Computed values

NiMnLiGe [No. 216] | r²SCAN | shear modulus: 63 GPa | Young's modulus: 161 GPa
Li2FeP4O12 [Pc] | r²SCAN+U | shear modulus: 35 GPa | Young's modulus: 88 GPa
ZnHg$_2$O$_2$ [No. 5] | r²SCAN | shear modulus: 19 GPa | Young's modulus: 52 GPa
α-Cu$_3$As$_2$O$_8$ [No. 14] | r²SCAN+U | shear modulus: 49 GPa | Young's modulus: 127 GPa
Zn$_3$P$_2$O$_8$ [No. 43] | r²SCAN | shear modulus: 23 GPa | Young's modulus: 56 GPa
La5GdO8 [P3m1] | r²SCAN | shear modulus: 35 GPa | Young's modulus: 94 GPa
VPO$_5$ [No. 15] | r²SCAN | shear modulus: 56 GPa | Young's modulus: 147 GPa
MnSn(OH)6 [R-3] | r²SCAN+rVV10 | shear modulus: 43 GPa | Young's modulus: 109 GPa
Fe$_8$ZrLuB$_2$ [No. 191] | r²SCAN | shear modulus: 87 GPa | Young's modulus: 220 GPa
NaBO$_2$ [No. 167] | r²SCAN | shear modulus: 23 GPa | Young's modulus: 60 GPa
Mn$_4$TiHf [No. 160] | r²SCAN | shear modulus: 89 GPa | Young's modulus: 174 GPa
Cu$_2$Mn$_5$LiKAs$_5$ [No. 129] | r²SCAN | shear modulus: 20 GPa | Young's modulus: 51 GPa